Computed values

With DFT-LDA, we obtain for a Pb2CdS3(001) slab [Immm, #71] (12.1 Å thin film) an ionisation energy of 4.78 eV.
With vdW-DF-cx, we obtain for a hexagonal YH3O3(0001) slab [P63/m, #176] (5.2 Å thin film) an electron affinity (EA) of 1.32 eV.
Calculations on TiMo2NbTe7Se [Pm, #6] with mBEEF (remark: doubtful: it includes the strain energy of another functional's geometry) yield a formation energy of -0.41 eV atom⁻¹.
Calculations on YLuF6 [Fm-3m, #225] with PET-MAD-S 1.6 (machine-learned potential) yield an average volume per atom of 19.9 A^3/atom.